crystal & symmetry & theory & result \\
\hline
Sc$_{6}$RuCu$_{5}$ & Cmmm & DFT-r2SCAN & nearest neighbours (Sc–Cu) 2.74 Å; nearest neighbours (Sc–Ru) 2.77 Å \\
CsRbHBr3 & Cmcm & r2SCAN+rVV10 & field gradient Vzz (Cs) 6.22 ×10²¹ V/m²; field gradient's asymmetry (Cs) 0.66; quadrupole coupling size (Cs) 0.516 MHz; highest NQR line (Cs) 0.105 MHz; field gradient Vzz (Rb) -6.36 ×10²¹ V/m²; field gradient's asymmetry (Rb) 0.25 \\
NbW$_{6}$Mo & P4/mmm & DFT-r2SCAN & formation energy -0.04 eV per atom \\
Li$_{4}$ZnFeO$_{6}$ & C2 & r2SCAN+U & energy above hull 50 meV/atom; density 3.98 g/cm³ \\